bare tungsten(110), bis(cyclopentadienyl)dimethylhafnium adsorbed on a full inhibitor layer of aniline (bound by aniline → C6H6N* + ½ H2; 2.7 per nm²), 1.48 nm² cell, gas at 10 Pa; transition-state theory on optB88-vdW//r2SCAN+rVV10 (remark: not checked against measurements; its electronic state is in doubt; with estimated vibrations); log10 of the equilibrium fractional coverage by the intact molecule, ignoring reactions (250 °C) -5.5
amorphous HfO2 with 6.7 OH/nm², tetrakis(dimethylamido)molybdenum adsorbed, 1.19 nm² cell, gas at 10 Pa; transition-state theory on r2SCAN+rVV10 (remark: not checked against measurements; a structure isn't fully relaxed; one patch of a glass that a learned potential made); log10 of the equilibrium fractional coverage by the intact molecule, ignoring reactions (250 °C) -5.9
amorphous SiO2 with 4.1 OH/nm², tricarbonyl(trimethylenemethane)ruthenium adsorbed on a full inhibitor layer of octylphosphonic acid (bound by OctPO3H2 + OH* → PC8H18O3* + H2O; 4.1 per nm²), less one molecule per cell,, 1.45 nm² cell, gas at 10 Pa; transition-state theory on ωB97M-V//r2SCAN+rVV10 (remark: not checked against measurements; one patch of a glass that a learned potential made; the reference layer relaxed to a lower form; the slab has a lower form; with estimated vibrations); log10 of the equilibrium fractional coverage by the intact molecule, ignoring reactions (250 °C) -8.5
bare molybdenum(110), MoCl5 adsorbed on a full inhibitor layer of iodoethane (bound by EtI → C2H5* + I*; 2.6 per nm²), less one molecule per cell,, 1.54 nm² cell, gas at 10 Pa; transition-state theory on r2SCAN+rVV10 (remark: not checked against measurements; the inhibitors move aside, over an unknown barrier; with estimated vibrations); log10 of the equilibrium fractional coverage by the intact molecule, ignoring reactions (400 °C) 0.0
bare TiN(100), MoO2Cl2 adsorbed on a full inhibitor layer of isopropanol (bound by iPrOH → C3H7O* + ½ H2; 5.0 per nm²), 1.78 nm² cell, gas at 10 Pa; transition-state theory on optB88-vdW//r2SCAN+rVV10 (remark: not checked against measurements; its electronic state is in doubt; the adsorbed precursor is ionized, so this holds only at about one per cell; with estimated vibrations); log10 of the equilibrium fractional coverage by the intact molecule, ignoring reactions (400 °C) -5.8
bare cobalt(0001), bis(cyclopentadienyl)cobalt adsorbed on a full inhibitor layer of acetic acid (bound by AcOH → C2H3O2* + ½ H2; 6.8 per nm²), 1.47 nm² cell, gas at 10 Pa; transition-state theory on r2SCAN+rVV10 (remark: not checked against measurements; with estimated vibrations); log10 of the equilibrium fractional coverage by the intact molecule, ignoring reactions (250 °C) -9.9
bare ruthenium(0001), (cyclopentadienyl)tris(dimethylamido)hafnium adsorbed on a full inhibitor layer of (dimethylamino)dimethyl(octyl)silane (bound by SiMe2(nOct)(NMe2) → SiC12H28N* + ½ H2; 1.9 per nm²), less one molecule per cell,, 1.57 nm² cell, gas at 10 Pa; transition-state theory on optB88-vdW//r2SCAN+rVV10 (remark: not checked against measurements; a better pose may have been missed; the inhibitors move aside, over an unknown barrier; the reference layer relaxed to a lower form; with estimated vibrations); log10 of the equilibrium fractional coverage by the intact molecule, ignoring reactions (250 °C) -1.9
bare Cu(111), HfI4 adsorbed on a full inhibitor layer of butylphosphonic acid (bound by BuPO3H2 → PC4H10O3* + ½ H2; 5.4 per nm²), 1.48 nm² cell, gas at 10 Pa; transition-state theory on r2SCAN+rVV10 (remark: not checked against measurements; with estimated vibrations); log10 of the equilibrium fractional coverage by the intact molecule, ignoring reactions (250 °C) -11.3